[HSE06] wurtzite GaN in P63mc, B on Ga's site next to Mn on Ga's site, charge +2, spin 1, about Cs symmetry, nucleus: Ga with 4 N at 1.93 to 2.02 Å, 3.2 Å from the atom with the most spin, mean of 2 alike (remark: the isotropic part lacks core polarization): principal value of A(⁶⁹Ga) closest to zero = 18.9 MHz, intermediate-magnitude principal value of the ⁶⁹Ga hyperfine tensor = 19.0 MHz, ⁶⁹Ga A-tensor eigenvalue of largest magnitude = 23.5 MHz
[HSE06] monoclinic gallium sesquioxide, lithium–zinc defect pair (Li_Ga–Zn_Ga), charge 0, spin 1/2, on the Ga site with 4 O at a mean 1.84 Å and the Ga site with 4 O at a mean 1.84 Å, about C1 symmetry, nucleus: Ga with 6 O at 1.94 to 2.09 Å, 1.98 Å from the atom with the most spin (remark: the isotropic part lacks core polarization): principal value of A(⁶⁹Ga) closest to zero = -53.7 MHz, intermediate-magnitude principal value of the ⁶⁹Ga hyperfine tensor = -54.8 MHz, ⁶⁹Ga A-tensor eigenvalue of largest magnitude = -55.3 MHz